{"formula": "Ni8Co", "sg": "I4/mmm", "xc": "PET-OMat-S (machine-learned potential)", "stiffness matrix element C44 [GPa]": 134.7, "Poisson's ratio ν_H in the Hill approximation": 0.290, "polycrystalline longitudinal sound velocity [km/s]": 6.053, "v_t (polycrystal) [km/s]": 3.289, "θ_D from the mean sound velocity [K]": 494.7}
{"formula": "MoV5Si2", "sg": "P-4m2", "xc": "optB86b-vdW", "remark": "doubtful: the average over energy may be far from the value at the Fermi level itself, and can even change the other way", "DOS near E_F (about ±0.2 eV) [states/eV per atom]": 1.258}
{"formula": "PbGe7", "sg": "Pmm2", "xc": "r²SCAN", "remark": "metallic, and in good metals electrons carry most of the heat; the lattice part leaves out scattering by electrons, so may be too high", "lowest zone-center optical phonon frequency (negative if imaginary) [cm-1]": 42.93, "directionally averaged lattice thermal conductivity κ_L at 300 K [W/m·K]": 15.53, "isotopically pure lattice thermal conductivity κ_pure at 300 K, averaged over x, y and z [W/m·K]": 16.43}
{"formula": "ordered Ba0.25Ca0.75Se", "sg": "P4/mmm", "case": "at 8 GPa", "xc": "GGA-PBEsol", "ε_s": 13.4}